Computed values

| formula | space group | system | experimental value | functional | remark | result |
|---|---|---|---|---|---|---|
| orthorhombic Cu6 In3 Nb2 Ta1 | Cmmm, orthorhombic | - | - | r²SCAN+D3(BJ)+SOC | - | energy of formation 0.06 eV/atom |
| Sr2GaPO6 | Fm-3m | - | - | EV93 | - | mean electron mass 0.25 m_e |
| orthorhombic In1 La1 N3 Sc1 | Imm2, orthorhombic | - | - | PBEsol | without LO-TO splitting | top optical phonon 491 cm-1 |
| Ca4MgTe2S3 | Imm2 | - | - | SevenNet-l3i5+D3(BJ) (machine-learned potential) | - | highest zone-centre vibration of the computed cell 297.9 cm⁻¹ |
| tetragonal Be2 Se1 Te1 | I-42d, tetragonal | +2.25% equibiaxial strain in (100), other strain components zero | - | PBEsol | without LO-TO splitting | top optical phonon 546 cm-1 |
| tetragonal C1 Ga2 O1 | I-42d, tetragonal | lattice fixed to that of Al2CO | - | HSE06+BSE | - | refractive index at 589 nm with excitons 2.523 |
| trigonal lithium fluorosilicate | P-31m, trigonal | - | - | SevenNet-0 (machine-learned potential) | - | bulk modulus 56 GPa |
| NiAs-type cobalt monoantimonide | - | - | - | LDA | - | lowest optical phonon at the zone centre (negative if imaginary) 159.5 cm⁻¹ |
| zinc-blende gallium(III) nitride | F-43m, cubic | - | band gap 3.3 eV (zincblende, low temperature) | r²SCANh | - | calculated band gap 2.84 eV |
| tetragonal Ba1 Sc1 Zn1 | P4/mmm, tetragonal | - | - | PBEsol | - | lowest optical phonon at the zone centre (negative if imaginary) 46.61 cm⁻¹ |
| rhombohedral Hf2 S1 Sb1 | R3m, rhombohedral | - | - | OFR2 | - | density of states within about 0.2 eV of the Fermi level 0.588 states/eV per atom; mean Fermi velocity 4.988 10⁵ m/s |
| monoclinic Ba2 La1 O6 Ta1 | P21/c, monoclinic | - | - | HSE06 | - | calculated smallest direct gap 5.202 eV |
| orthorhombic Co1 Hf1 Zn1 | Cmcm, orthorhombic | uniaxial strain ε = +1.5% along [100] | - | rMS-RPBEl | - | volume 14.9 Å³/atom |
| orthorhombic Cd2 Hg1 S4 Zn1 | Amm2, orthorhombic | - | - | PBEsol | - | hole mass (harmonic mean over directions) 0.236 m_e; shear modulus (Hill average) 19.76 GPa; Young's modulus (Hill average) 53.74 GPa; Poisson's ratio (Hill average) 0.360; longitudinal speed of sound in a polycrystal 4.054 km/s |
| monoclinic Pb4 S1 Se2 Te1 | P2/m, monoclinic | (001) biaxial strain, ε = -0.8% | - | r2SCAN | without LO-TO splitting | top optical phonon 166 cm-1 |
| cubic C1 Hf3 Sn1 | Pm-3m, cubic | - | - | optB88-vdW | - | calculated band gap 0.00 eV |
| VMoPt4 | Pmmm | - | - | r2SCAN | - | density 17.38 g/cm³; mean distance to the nearest neighbour 2.711 Å; lattice constant a 2.736 Å; lattice constant b 3.898 Å; lattice constant c 8.307 Å; mean distance from the V site to its 12 nearest neighbours 2.740 Å |
| tetragonal Co1 Si2 W1 Zr1 | I-4m2, tetragonal | (110) biaxial strain, ε = +3% | - | r2SCAN | - | density of states within about 0.2 eV of the Fermi level 0.584 states/eV per atom; spin polarisation near the Fermi level -14.55 %; largest spin moment on one atom 1.694 μB; energy relative to the unstrained cell 30.04 meV/atom; mean in-plane stress, positive in tension 10.08 GPa |
| trigonal B1 In3 N3 P1 | P3m1, trigonal | (11-20) biaxial strain, ε = -1% | - | r²SCAN+SOC | - | volume 14.6 Å³/atom |
| Ga5BP6 | Pmm2 | on the lattice of Ga5BAs6 | - | r2SCAN | - | mean distance to the nearest neighbour 2.313 Å; mean distance from the P site to its first shell of neighbours 2.372 Å |
| orthorhombic Se1 Te3 Zn4 | Amm2, orthorhombic | - | - | WC | - | calculated band gap 0.79 eV |
| rhombohedral In4 S1 Se1 Te2 | R3m, rhombohedral | - | - | PET-MAD-S 1.6+D3(BJ) (machine-learned potential) | - | bulk modulus 28 GPa |
| tetragonal Hg1 N2 Si1 | I-42d, tetragonal | - | - | HSE06 | - | calculated band gap 1.64 eV |
| MgAl2Se4 | I-4 | - | - | DD-r²SCANH | - | calculated band gap 4.48 eV |
| Mg4ZnS5 | R-3m | - | - | AM05 | - | volume 17.1 Å³/atom |
| rhombohedral Cd2 S2 Se3 Zn3 | R3m, rhombohedral | (11-20) biaxial strain, ε = -1% | - | r2SCAN | - | lowest optical phonon at the zone centre (negative if imaginary) 28.38 cm⁻¹ |
| trigonal Pb3 S2 Te1 | P-3m1, trigonal | - | - | PBEsol | - | lowest optical phonon at the zone centre (negative if imaginary) 41.60 cm⁻¹; mean lattice thermal conductivity at 300 K 1.017 W/(m K); lattice thermal conductivity across the c axis at 300 K 1.025 W/(m K); mean lattice thermal conductivity at 300 K with a single isotope of each element 1.018 W/(m K) |
| orthorhombic N2 Sc2 Zr1 | Immm, orthorhombic | - | - | r2SCAN | - | energy of formation -1.70 eV/atom |
| triclinic O8 Pb1 Sn5 | P-1, triclinic | - | - | rVV10 | - | energy of formation -1.42 eV/atom |
| ZrSn3SSe7 | P3m1 | - | - | r²SCAN+D3(BJ) | - | energy of formation -0.74 eV/atom |
| tetragonal Na4 Zn1 | I4/mmm, tetragonal | - | - | HSE06 | - | volume 32.0 Å³/atom |
| monoclinic Cd1 Mg4 O6 Zn1 | P2/m, monoclinic | - | - | r2SCAN | - | hole mass (harmonic mean over directions) 1.128 m_e |